Computed values

| crystal | system | method | remark | result |
|---|---|---|---|---|
| bare Pt(111) | MoO2Cl2 adsorbed on a full inhibitor layer of pyridine (bound by pyridine → C5H4N* + ½ H2; 4.2 per nm²), less one molecule per cell,, 1.67 nm² cell | optB88-vdW//r2SCAN+rVV10 | not checked against measurements | adsorption energy of the intact molecule, negative when bound -1.40 eV |
| bare W(110) | reaction [C4H10O3Si]H* + Hf(NMe2)4 → [C4H10O3Si]Hf(NMe2)3* + HNMe2 (Hf(NMe2)4 = tetrakis(dimethylamido)hafnium) at a full inhibitor layer of butyltrihydroxysilane (bound by Si(nBu)(OH)3 → SiC4H11O3* + ½ H2; 5.4 per nm²), less one molecule per cell,, 1.48 nm² cell, gas at 10 Pa | transition-state theory on optB88-vdW//r2SCAN+rVV10 | not checked against measurements; the reference layer relaxed to a lower form; with estimated vibrations | kB T² d ln k/dT for the reaction from the adsorbed state at 250 °C 1.21 eV; log10 of the forward rate constant from the adsorbed state (s⁻¹) at 250 °C -3.1; log kb (base 10, backward reaction, s⁻¹) at 250 °C 8.8; log10 of the reaction probability at 250 °C -15.4 |
| bare Cu(111) slab | reaction Ta(NtBu)(NMe2)3 → Ta(NtBu)(NMe2)2* + NMe2* (Ta(NtBu)(NMe2)3 = (tert-butylimido)tris(dimethylamido)tantalum) at a full inhibitor layer of butanethiol (bound by BuSH → C4H9S* + ½ H2; 6.1 per nm²), less one molecule per cell,, 1.48 nm² cell, gas at 10 Pa | transition-state theory on optB88-vdW//r2SCAN+rVV10 | not checked against measurements; a surface atom is drawn up, over an unknown barrier; an inhibitor lifts off the surface, over an unknown barrier; an unconfirmed saddle; includes a rearrangement of the surface; the inhibitors move aside, over an unknown barrier; with estimated vibrations | log10 of the forward rate constant from the adsorbed state (s⁻¹) at 250 °C -8.0 |
| methylated amorphous SiO2 (a model of SiOCH), with 2.8 Si-CH3 and 1.4 OH per nm², carrying the product of O-H* + Ru(dmpd)2 → O-Ru(dmpd)* + Hdmpd | H2 adsorbed, 1.45 nm² cell | transition-state theory on optB88-vdW//r2SCAN+rVV10 | not checked against measurements; one patch of a glass that a learned potential made; the precursor's own reaction is doubtful; the slab may have a lower form | activation energy of non-dissociative desorption at 250 °C (Arrhenius) 0.40 eV; log10 of the rate coefficient for molecular desorption in s⁻¹ at 150 °C 10.6; log10 of the rate coefficient for molecular desorption in s⁻¹ at 250 °C 11.5; log10 of the rate coefficient for molecular desorption in s⁻¹ at 350 °C 12.1; log10 of the rate coefficient for molecular desorption in s⁻¹ at 450 °C 12.5 |